We ran DFT-r2SCAN on a boron interstitial in iridium oxide (IrO2) (P42/mnm) (B at its preferred site, with 4 O in its coordination shell) and found that its closest B-O contact is 1.50 Å and its distance between the B atom and the closest O site of the perfect lattice is 1.82 Å.